Computed values

KHClI (Pm, no. 6), point defect Ba_K, 1-in-8 replacement by HSE => theoretical widest gap near the Fermi level 4.476 eV, theoretical gap between filled and empty levels 0.127 eV, net spin moment of the cell 1 μB, largest spin moment on one atom 0.177 μB